Simulation summary

## ZrNb2Co4Ge4 (Immm, no. 71)
SG4 results
remark: doubtful: it includes the strain energy of another functional's geometry
mixing enthalpy with respect to Immm Nb3Co4Ge4 and Immm Zr3Co4Ge4: -17.63 meV/atom